{"compound": "film of Cu3Au-type PaIr3(100) on tetragonal LaOF(001)", "method": "r2SCAN+rVV10", "remark": "this method failed a lab check: work of separation", "work of separation [J/m2]": 2.10}
{"compound": "film of trigonal Sb2Te(0001) on orthorhombic Ag5SbS4(110)", "method": "r2SCAN+rVV10", "remark": "this method failed a lab check: work of separation", "work of separation [J/m2]": 0.31}